{"formula": "HfZr6Ti2", "sg": "P6/mmm", "xc": "DFT-r2SCAN", "reflectance trough wavelength [nm]": 390, "R_min at the reflectivity dip [%]": 55}
{"formula": "YPd2P2", "sg": "I4/mmm", "xc": "DFT-r2SCAN", "V/N [Å³/atom]": 16.4}